{"formula": "orthorhombic Ge1 O4 Zr1", "sg": "Cmmm, #65", "case": "(100) slab, 9.8 Å film", "xc": "GGA-PBEsol", "calculated band gap [eV]": 0.62}
{"formula": "Hg2Mg3Zn3S4Se4", "sg": "P1", "xc": "HSE06@PBE", "calculated band gap [eV]": 2.02}
{"formula": "ZrO2", "sg": "P42/nmc", "case": "(100) surface, 9.0 Å film", "experimental value": "bulk ZrO2 (tetragonal, P42/nmc): band gap = 5.8 eV", "xc": "PBE0@PBE", "calculated band gap [eV]": 5.62}
{"formula": "tetragonal Cd3 S1 Se2", "sg": "I-4m2, #119", "xc": "GGA-PBE", "calculated band gap [eV]": 0.62}
{"formula": "tetragonal Ge1 Li2 Pb1 S4", "sg": "I-42m, #121", "experimental value": "band gap = 2.41 eV (tetragonal)", "xc": "LAK", "calculated band gap [eV]": 2.96}
{"formula": "trigonal S1 Te1 W1", "sg": "P-3m1, #164", "case": "two-dimensional (2D) nanosheet, 1 layer", "xc": "GGA-PBE", "calculated band gap [eV]": 1.30}
{"formula": "HfTiO4", "sg": "P21/m", "case": "(010) surface, 7.7 Å film", "experimental value": "HfTiO4 (orthorhombic, Pbcn): optical gap = 3.42 eV (film, as deposited, indirect allowed transition, XPS Hf:Ti 0.48:0.52, optical absorption)", "xc": "HSE06", "calculated band gap [eV]": 5.54}
{"formula": "rhombohedral Bi1 Sb1 Se1 Te2", "sg": "R3m, #160", "xc": "rev-vdW-DF2", "remark": "doubtful: the gap is so narrow that the bands may be crossed or inverted", "calculated band gap [eV]": 0.12}
{"formula": "rutile VO₂", "case": "(001) slab, 7.1 Å film", "experimental value": "bulk VO2 (monoclinic): band gap = 0.7 eV (semiconducting phase below 67 C)", "xc": "GGA-PBE", "calculated band gap [eV]": 0.00}
{"formula": "Mg1 Rh1", "case": "film, in (110) orientation,, about 11 Å thick", "xc": "GGA-PBEsol", "calculated band gap [eV]": 0.00}
{"formula": "trigonal Ag1 Cl2 Cu1", "sg": "P3m1, #156", "case": "(11-20) slab, 7.9 Å film", "xc": "HSEsol", "calculated band gap [eV]": 2.87}
{"formula": "Ag", "sg": "R-3m", "case": "(10-11) surface, 4.9 Å film", "experimental value": "bulk Ag (Fm-3m): band gap = 0 eV (a metal, no gap)", "xc": "r²SCAN", "calculated band gap [eV]": 0.00}